Simulation summary

formula & case & theory & remark & result \\
\hline
amorphous-phase GeSe & reaction Ge-Ge + HF → Ge-F + H-Ge of one molecule with one Ge-Ge bond, at one 2.59 Å bond picked for a low transition state, with the attacked Ge bonded to 2 Se and 1 Ge, and the leaving Ge to 3 Se and 1 Ge at angles of 107°, 116° and 122° to the bond & rev-vdW-DF2 on r2SCAN+rVV10 geometries & the same calculation in r2SCAN+rVV10 missed its lab check on reaction energies; a learned potential made the glass & reaction energy (from the free gas and the empty glass, negative if favourable) -0.20 eV \\
AlH(CH$_{3}$)$_{2}$* dissociation to AlH(CH$_{3}$)* + CH$_{3}$* on Ni-precovered NiAl(110) (Al/Ni termination, 22.4 Ni adatoms nm⁻²) & 0.94 nm² cell & RPBE//rev-vdW-DF2 & this method puts whole depositions too far uphill; the surface itself rearranges; the program warned about an electronic state; the layer rearranges into a higher form than its reference, and a lower one may exist; an adsorbed state may be short-lived; it may split as it lands; the layer rearranges into a lower form than its reference & reaction energy (each species adsorbed separately) 0.08 eV \\
bond scission of adsorbed BHF$_{2}$ that gives BF$_{2}$* and H* on rhodium (100) & - & rev-vdW-DF2 & not checked against measurements & reaction energy (each species adsorbed separately) -1.15 eV \\
SiH$_{2}$Cl$_{2}$* scission to SiH$_{2}$Cl* + Cl* over Ni-terminated δ-phase Ni$_{2}$Si (100) (lattice axes b < a < c) carrying 5.7 preadsorbed CO per nm² & 1.05 nm² cell & RPBE//rev-vdW-DF2 & not checked against measurements; the layer rearranges into a higher form than its reference, and a lower one may exist; an adsorbed state may be short-lived & reaction energy (each species adsorbed separately) 0.07 eV \\
decomposition of surface-bound HCOOH to surface-bound HCOO and H on Ir(111) with 3.9 coadsorbed CO per nm² & 1.03 nm² cell & RPBE//rev-vdW-DF2 & not checked against measurements & reaction energy (each species adsorbed separately) -0.24 eV \\
a-Ta$_{2}$O$_{5}$ surface, OH coverage 4.7 nm⁻² & reaction O-H* + O-Hf(NEtMe)3* → (O)2Hf(NEtMe)2* + HNEtMe (later ligand exchange; following O-H* + Hf(NEtMe)4 → O-Hf(NEtMe)3* + HNEtMe; the grafted Hf is bonded to one O and one OH of the surface), 1.27 nm² cell & HSE06-D3(BJ)//r2SCAN+rVV10 & not checked against measurements; may be largely strain; one patch of a glass that a learned potential made & reaction energy (to the separated products) -0.30 eV; reaction energy (to the adsorbed products, before desorption) -1.22 eV; desorption energy of the gaseous product 0.92 eV \\
surface reaction of adsorbed ZrI$_{2}$ with adsorbed H, giving adsorbed ZrI and HI, on the Al-terminated (110) face of D0₂₃-type ZrAl$_{3}$ & - & rev-vdW-DF2 & this method puts whole depositions too far uphill & reaction energy (each species adsorbed separately) 1.98 eV \\
the reaction Ni(tmeda)Cl2* + AlH2* → Ni(tmeda)Cl* + AlH2Cl* on Al-terminated Ni2Al3(10-11) & tmeda: tetramethylethylenediamine & r2SCAN+rVV10//rev-vdW-DF2 & this method puts whole depositions too far uphill & reaction energy (each species adsorbed separately) -0.45 eV \\
amorphous-phase TiO$_{2}$ & reaction Ti-O + CH3OH → Ti-OCH3 + H-O of one molecule with one Ti-O bond, lowest found in a search over such bonds & PBE0-D3(BJ) on r2SCAN+rVV10 geometries & the same calculation in r2SCAN+rVV10 missed its lab check on reaction energies; a learned potential made the glass; the search is unsure in glasses with a metal; the attacked bond doesn't fully break; includes a lasting rearrangement of the glass & reaction energy (from the free gas and the empty glass, negative if favourable) -0.12 eV \\
a-SiO$_{2}$ (1 OH per 6 Si, Si$_{36}$O$_{75}$H$_{6}$ supercell) & reaction Si-O + H2S → Si-SH + H-O of one molecule with one Si-O bond, at one 1.63 Å bond picked for a low transition state, with the attacked Si bonded to 4 O, and the leaving O to 2 Si at an angle of 136° to the bond & r2SCAN on r2SCAN+rVV10 geometries & the same calculation in r2SCAN+rVV10 missed its lab check on reaction energies; the glass is a bond-switching model & reaction energy (from the free gas and the empty glass, negative if favourable) 0.71 eV \\
the reaction Si2H6* → SiH3SiH2* + H* on Ni/Si-terminated NiSi(111) precovered with 1.9 (EtCp) per nm² & 1.54 nm² cell & RPBE//rev-vdW-DF2 & not checked against measurements & reaction energy (each species adsorbed separately) -1.22 eV \\
tmeda* → CH$_{3}$N(CH$_{3}$)CH$_{2}$CHN(CH$_{3}$)CH$_{3}$* + H* on Co/Si-terminated CoSi$_{2}$(110) & tmeda: tetramethylethylenediamine & RPBE//rev-vdW-DF2 & not checked against measurements & reaction energy (each species adsorbed separately) 0.00 eV \\
amorphous silicon oxycarbide with 9% C and no H (modelled as Si42C10O64) & reaction Si-O + HBr → Si-Br + H-O of one molecule with one Si-O bond, at one 1.63 Å bond picked as typical, with the attacked Si bonded to 4 O, and the leaving O to 2 Si at an angle of 134° to the bond & r2SCAN+rVV10 & this method missed its lab check on reaction energies; the glass is a bond-switching model; the attacked bond doesn't fully break & reaction energy (from the free gas and the empty glass, negative if favourable) 1.30 eV \\
the reaction HCOOH* → HCO* + OH* on Mo(110) precovered with 7.1 CO per nm² & 1.12 nm² cell & RPBE//rev-vdW-DF2 & not checked against measurements; the layer rearranges into a higher form than its reference, and a lower one may exist & reaction energy (each species adsorbed separately) -1.01 eV \\
otherwise clean Si$_{0.5}$Ge$_{0.5}$(001)-(2×1) coherently strained to Si (−2.0% strain) & reaction SH* → S* + H* (decomposition of an adsorbed fragment; the group's H moves to a surface Si atom that is two bonds from its site) at the two atoms of one dimer (Si-SH and Si-H), 2.36 nm² cell & HSE06-D3(BJ)//r2SCAN+rVV10 & not checked against measurements; one random arrangement of the alloy; the reference surface relaxed to a lower form & reaction energy 0.35 eV; reaction energy (to the product, at the best site found) -0.26 eV \\
bare α-quartz SiO2(0001), closed by siloxane bridges & reaction NH3 → NH2* + H* (dissociative adsorption), 1.44 nm² cell & HSE06-D3(BJ)//r2SCAN+rVV10 with a CCSD(T) cluster correction & not checked against measurements; another bond may react more easily; may be largely strain & reaction energy (from the separated reactants to the product) 1.85 eV \\
reaction Al(Cp)* → Al* + (Cp)* on Al/Ru-terminated RuAl(110) & - & rev-vdW-DF2 & this method puts whole depositions too far uphill; an adsorbate's ring lies on the surface, and has nearly left its metal & reaction energy (each species adsorbed separately) -0.39 eV \\
reaction C2* → 2 C* on Al/Co-terminated CoAl(110) precovered with 14.3 Al per nm² & 0.91 nm² cell & rev-vdW-DF2 & not checked against measurements; an adsorbed state may be short-lived; the surface itself rearranges & reaction energy (each species adsorbed separately) -0.75 eV \\
otherwise H-covered Ge(001)-2×1 & reaction SnH2* → Sn* + H2(g) (elimination from an adsorbed fragment; the group's H leaves with one of its own H atoms) bridging neighbouring atoms of two dimers in one row (Ge and Ge), 2.56 nm² cell & HSE06-D3(BJ)//r2SCAN+rVV10 with a CCSD(T) cluster correction & not checked against measurements & reaction energy (to the separated products) -0.05 eV; reaction energy (to the adsorbed products, before desorption) 0.29 eV \\
elementary step Mo(NH)I* → MoI* + NH* on the Mo/N termination of β-Mo$_{2}$N(001) & - & RPBE//rev-vdW-DF2 & this method puts whole depositions too far uphill; the program warned about an electronic state & reaction energy (each species adsorbed separately) 0.75 eV \\
Si(100)-(2×1), with one H on each dimer atom & etch step (*Si)SiI3 → *SiI + SiI2(g) (SiI2 leaving; once the site has reacted with 2 HI), 1.18 nm² cell & rev-vdW-DF2//r2SCAN+rVV10 & not checked against measurements; may include the relief of strain in an etched pit & reaction energy (to the adsorbed products, before desorption) 0.71 eV \\
the reaction Al(Me-amd)(CH3)2* → Al(Me-amd)(CH3)* + CH3* on Al/Cu-terminated η2-CuAl(001) (axes b < c < a) & Me-amd: N,N'-dimethylacetamidinate & optB88-vdW//rev-vdW-DF2 & this method puts whole depositions too far uphill & reaction energy (each species adsorbed separately) -0.75 eV \\
the reaction HI* → H* + I* on Ru(0001) precovered with 1.9 (Cp) per nm² & 1.59 nm² cell & RPBE//rev-vdW-DF2 & not checked against measurements & reaction energy (each species adsorbed separately) -2.25 eV \\
SiHCl$_{2}$* dissociation to SiCl$_{2}$* and H* on Mo/Si-terminated t-MoSi$_{2}$(110) & - & rev-vdW-DF2 & not checked against measurements & reaction energy (each species adsorbed separately) 0.10 eV \\
clean GaN(11-20) & reaction Mg(C5H5)2(g) → MgC5H5* + C5H5* (dissociative adsorption; MgC5H5 goes to the Ga atom and C5H5 to the N atom) at two top atoms that face each other across a trough (bare Ga and bare N), 1.14 nm² cell & rev-vdW-DF2//r2SCAN+rVV10 & not checked against measurements; one fragment hasn't reached its own site & reaction energy (from the separated reactants to the product) -0.51 eV \\
decomposition of the BF adsorbate to B and F adatoms on platinum (111) & - & RPBE//rev-vdW-DF2 & not checked against measurements & reaction energy (each species adsorbed separately) 2.82 eV \\
clean ($\bar{1}$11)-oriented slab of monoclinic ZrO$_{2}$ & etch step *ZrCl + *O + HCl(g) → *ZrCl-Cl + *O-H, where Cl is shared with Zr (HCl splitting its H-Cl bond; once the site has reacted with 1 HCl), 1.33 nm² cell & HSE06-D3(BJ)//r2SCAN+rVV10 & not checked against measurements & reaction energy (from the separated reactants to the product) -0.87 eV \\
bare GaSb(110) & etch step (*Sb)2GaF → the surface without it + GaF(g) (GaF leaving; once the site has reacted with 1 HF), 1.58 nm² cell & rev-vdW-DF2//r2SCAN+rVV10 & not checked against measurements & reaction energy (to the separated products) 1.09 eV; desorption energy of the gaseous product 0.88 eV \\
reaction Ta((CH3)3CN)(HN(CH3)2)(N(CH3)2)(NH)* → Ta((CH3)3CN)(N(CH3)2)(NH)* + HN(CH3)2* on N-terminated ε-TaN(10-11) & - & optB88-vdW//rev-vdW-DF2 & this method puts whole depositions too far uphill & reaction energy (each species adsorbed separately) -1.11 eV \\
fluorinated wurtzite ZnO (10$\bar{1}$0) surface with an F coverage of 11.9 nm⁻² & ligand transfer F* + Al(NMe2)3 → NMe2* + AlF(NMe2)2, which hands NMe2 to a top Zn atom (originally bonded to 4 F and 1 O), 1.34 nm² cell & HSE06-D3(BJ)//r2SCAN+rVV10 & not checked against measurements; the surface is metastable, as it has a lower form & reaction energy (from the separated reactants to the separated products) -1.08 eV; reaction energy (from the separated reactants to the separated products, in the surface's lowest form found) -1.05 eV \\
the reaction Mo((CH3)3CN)2(CH3NCH2)(N(CH3)2)* → Mo((CH3)3CN)2(N(CH3)2)* + CH3NCH2* on Si-terminated Mo5Si3(110) & - & r2SCAN+rVV10//rev-vdW-DF2 & this method puts whole depositions too far uphill & reaction energy (each species adsorbed separately) -1.67 eV \\
decomposition CH$_{3}$CNC(CH)CH$_{2}$* → CH$_{2}$C(CH)N* + CH$_{3}$C* on θ-CuAl$_{2}$(101) with Al/Cu termination & - & rev-vdW-DF2 & not checked against measurements & reaction energy (each species adsorbed separately) -0.60 eV \\